Mo3Si/H-terminated diamond(110) stack / r²SCAN with HSE06 band edges (remark: this method failed its lab check) / n-type SBH: 4.82 eV / p-type SBH: 0.47 eV
Fe(110) in contact with LiTaO3(10−10) / r²SCAN+rVV10 with HSE06 band edges / n-type SBH: 1.11 eV
In(001) contact to single-layer MoTe2 / r²SCAN+rVV10 with HSE06 band edges (remark: this method failed a lab check: a barrier's change between two contacts, against spectra) / n-type SBH: 0.468 eV / p-type SBH: 0.908 eV
film of Ag3Sn(100) (Pmmn) on Ba3Nb2O8(0001) (R-3m) / r²SCAN+rVV10 with HSE06 band edges (remark: this method failed a lab check: a barrier's change between two metals on one substrate) / n-type SBH: 2.80 eV / p-type SBH: 3.39 eV
film of Hf(10-11) (P63/mmc) on HfO2(110) (Pca21) / r²SCAN+rVV10 with HSE06 band edges (remark: this method failed a lab check: a barrier's change between two metals on one substrate) / n-type SBH: 1.48 eV / p-type SBH: 4.56 eV; vs experiment: Hf on HfO2: Schottky barrier for electrons = 2.15 eV (passive or anodic film on its parent metal, in electrolyte, internal photoemission)
Ni2Si on Si(001), with segregated Ti / r²SCAN with HSE06 band edges (remark: this method failed its lab check) / n-type SBH: 0.45 eV / p-type SBH: 0.67 eV
Li/Cd2SeTe(001) stack / r²SCAN with HSE06 band edges (remark: this method failed a lab check: a barrier's change between two contacts on one III–V crystal; this method failed a lab check: a barrier's change between two nitrides or other such compounds on Si or Ge) / n-type SBH: -0.65 eV / p-type SBH: 1.74 eV
Y3Si5/Si(001) stack, with Ga segregation / r²SCAN with HSE06 band edges (remark: this method failed its lab check) / n-type SBH: 0.30 eV / p-type SBH: 0.82 eV
NbRh3 on Ge(110) / r²SCAN with HSE06 band edges (remark: this method failed its lab check) / n-type SBH: 0.59 eV / p-type SBH: 0.06 eV
TiNi/AlN(000-1) stack / r²SCAN with HSE06 band edges (remark: this method failed its lab check) / n-type SBH: 2.11 eV / p-type SBH: 3.50 eV
a-La0.8Sr0.2O1.4/GaN interface / r²SCAN with hybrid band edges (remark: a learned potential made the glass; this method failed a lab check: barrier for electrons) / electron tunneling barrier: 1.692 eV
film of NbIr3(111) (Pm-3m) on WSe2(0001) (P63/mmc) / r²SCAN+rVV10 with HSE06 band edges (remark: this method failed a lab check: a barrier's change between two metals on one substrate) / n-type SBH: 0.48 eV / p-type SBH: 0.94 eV